Calculated properties

BEEF-vdW predicts that the neutral Pt vacancy (next to 5 Se and 1 Te) in monoclinic Pt4SSe4Te3 [Cm, no. 8] (vs. pure elements, 24 atoms/cell) (remark: doubtful: it includes the strain energy of another functional's geometry) has a defect formation energy of 1.99 eV.
r2SCAN meta-GGA gives N at the S position in pyrite-type RuS2 (1 out of 16) a substitution energy of 3.26 eV.
r2SCAN meta-GGA gives neutral Sn on the Mg site (next to 7 Mg and 5 Sn) in orthorhombic Mg4Sn3 [Immm, no. 71] (35-site supercell, μ_Mg at the Mg-rich limit) a defect formation energy of 0.67 eV.
r2SCAN meta-GGA predicts that Sb at the Si position (site 3 of 9) in trigonal SnSi3 [P3m1, no. 156] (1 out of 27) has a lattice constant a of 4.052 Å, a lattice constant c of 20.12 Å, a mean distance from the doped site to its 4 nearest neighbours of 2.719 Å and a change in volume per atom of 1.464 %.
DFT (PBEsol) gives a (100) slab of tetragonal Ta2AuAl [I4/mmm, no. 139] (d_slab = 7.8 Å) a work function of 4.24 eV.
DFT-LDA gives tetragonal Zr2Co2Sn [P4/mbm, no. 127] a density of states within about 0.2 eV of the Fermi level of 0.806 states/eV per atom.
r2SCAN meta-GGA gives a (10-10) slab of rhombohedral AuCrTe2 [R-3m, no. 166] (d_slab = 6.8 Å) a work function of 5.02 eV.
optPBE-vdW predicts that Ga substituting for Sn (next to 2 Ag, 6 Cu and 4 Ni) in Ni4AgCu4Sn3 [Cm] (1 in 9) has a substitution energy of -0.46 eV.
r2SCAN+rVV10 gives HfCu2 [P6/mmm] a density of states within about 0.2 eV of the Fermi level of 0.436 states/eV per atom and a mean Fermi velocity of 4.895 10⁵ m/s.
DFT (PBEsol) predicts that a (010) slab of monoclinic Sr3In4Al2 [C2/m, no. 12] (d_slab = 7.3 Å) has a density of states within about 0.2 eV of the Fermi level of 0.747 states/eV per atom.
HISS gives a (100) film of Ti5Sn (about 8 Å thick, with Hf for the outermost Ti) a density of states within about 0.2 eV of the Fermi level of 0.574 states/eV per atom.
r2SCAN meta-GGA predicts that Au substituting for Ag in AgCu4Al3 [Pmma] (1 in 4) has a substitution energy of -0.56 eV.